{"formula": "Al3B2As5", "sg": "R3m", "case": "-1.2% biaxial strain in the (10-10) plane", "xc": "PET-OMat-S (machine-learned potential)", "energy difference ΔE with respect to the unstrained lattice [meV atom⁻¹]": 3.299, "mean in-plane stress (negative in compression) [GPa]": -2.239}
{"formula": "cubic Pt1 Ru3", "sg": "Pm3̄m", "xc": "HSEsol", "volume [Å³ per atom]": 13.4}
{"formula": "orthorhombic B2 Fe1", "sg": "Pnma", "case": "at 5 GPa", "xc": "LMBJ", "calculated Eg [eV]": 0.51}
{"formula": "orthorhombic PtSi", "xc": "PBEsol", "remark": "without LO-TO splitting", "highest-frequency Γ mode without LO–TO splitting [1/cm]": 405}
{"formula": "orthorhombic Co1 Fe1 Mn2 Ni8", "sg": "Fmmm", "xc": "MACE-MPA-0 (machine-learned potential)", "remark": "not the ground state", "K0 [GPa]": 167}
{"formula": "C15 TaV2", "sg": "Fd-3m", "case": "-3% uniaxial strain along [110]", "xc": "PBEsol", "remark": "without LO-TO splitting", "highest-frequency Γ mode without LO–TO splitting [1/cm]": 378}
{"formula": "tetragonal Be1 O1", "sg": "P4₂/mnm", "case": "+4.5% strain along [100], no Poisson relaxation", "xc": "r2SCAN+D3(BJ)", "lowest optical-branch frequency at the BZ center (negative for an imaginary mode) [1/cm]": 202.2, "mean high-frequency relative permittivity": 2.895, "zero-frequency electronic refractive index (directional average)": 1.702, "measured": "unstrained Be1 O1 (bromellite (wurtzite type), P63mc): refractive index = 1.719 (at 589 nm); unstrained Be1 O1 (wurtzite, P63mc): electronic permittivity = 3"}
{"formula": "trigonal B2 Ga1 N2 Sb1", "sg": "P3m1", "xc": "HSE06", "remark": "doubtful: it includes the strain energy of another functional's geometry", "formation energy from the elements [eV per atom]": 0.18}